Computed values

ReMoS₂Se₂ in P-6m2, hexagonal, [1-100] axis strained by +1%, remaining dimensions unchanged
functional: r2SCAN+D3(BJ)
DOS near EF (about ±0.2 eV): 0.406 states/eV per atom

FeNiPBr, nanosheet, in-plane uniaxial ε = +1.6%, ⊥ shortest lattice translation, other dimensions kept constant
functional: r²SCAN
DOS near EF (about ±0.2 eV): 0.545 states/eV per atom
ΔE vs. the undeformed cell: 1.994 meV atom⁻¹
uniaxial stress as force per unit width (positive for tension): 1.093 N/m

AlCoTa in Cmmm, orthorhombic, under 4.5 GPa pressure
functional: r²SCAN
DOS near EF (about ±0.2 eV): 0.706 states/eV per atom

Mo₃HfN₄ in P-3m1, trigonal
functional: r2SCAN+SOC
DOS near EF (about ±0.2 eV): 0.355 states/eV per atom

SnTiS₄ in C2/m, monoclinic, constrained to the HfSnS₄ lattice
functional: SCAN
DOS near EF (about ±0.2 eV): 0.111 states/eV per atom

Si₅C₃Ge₂ in I-4m2, tetragonal, +3% biaxial strain parallel to (001)
functional: r2SCAN+rVV10
DOS near EF (about ±0.2 eV): 0.066 states/eV per atom

AgCuRu in I4mm, tetragonal, +1.5% equibiaxial strain in (110), other strain components zero
functional: PBEsol
DOS near EF (about ±0.2 eV): 0.919 states/eV per atom
average vF: 3.857 10⁵ m/s
ΔE vs. the undeformed cell: 6.902 meV atom⁻¹
average in-plane normal stress (+ tensile, − compressive): 5.382 GPa

Ni₂PtTiSi₄ in Pm, monoclinic, constrained to the HfPtNi₂Si₄ lattice
functional: revTPSS
DOS near EF (about ±0.2 eV): 0.468 states/eV per atom

TiLuSeO₆ in P312, trigonal, under 12 GPa pressure
functional: PBE
remark: doubtful: the average over energy may be far from the value at the Fermi level itself, and can even change the other way
DOS near EF (about ±0.2 eV): 0.462 states/eV per atom

Pd in Fm-3m, cubic
functional: PBEsol
DOS near EF (about ±0.2 eV): 2.138 states/eV per atom
average vF: 2.963 10⁵ m/s
temperature of fusion (T_fus): 1784 K
experimental value: melting point = 1552 °C (freezing point)

Cu₂Mg Laves phase
functional: PW91
DOS near EF (about ±0.2 eV): 0.410 states/eV per atom

Mo₄Ta₃Ti in Cmm2, orthorhombic, +1% equibiaxial strain in (010), other strain components zero
functional: LDA
DOS near EF (about ±0.2 eV): 0.962 states/eV per atom

CuAgZr₄ in C2/m, monoclinic, +1.5% biaxial strain parallel to (010)
functional: LDA
DOS near EF (about ±0.2 eV): 0.714 states/eV per atom

WC-type MoN, uniaxial [1-100] strain of -1%
functional: r²SCAN
DOS near EF (about ±0.2 eV): 0.534 states/eV per atom
average vF: 6.452 10⁵ m/s
ΔE vs. the undeformed cell: 1.798 meV atom⁻¹
applied uniaxial stress (σ > 0 for tension): -5.473 GPa

Bi₂Sn₂Ni₃ in C2/m, monoclinic, +3% biaxial strain parallel to (001)
functional: PBEsol
DOS near EF (about ±0.2 eV): 0.492 states/eV per atom
ΔE vs. the undeformed cell: 13.55 meV atom⁻¹
average in-plane normal stress (+ tensile, − compressive): 3.775 GPa

SnAuLi₂ in F-43m, cubic, -2.4% biaxial strain parallel to (111)
functional: PBEsol
DOS near EF (about ±0.2 eV): 0.242 states/eV per atom
average vF: 10.57 10⁵ m/s
ΔE vs. the undeformed cell: 9.803 meV atom⁻¹
average in-plane normal stress (+ tensile, − compressive): -3.825 GPa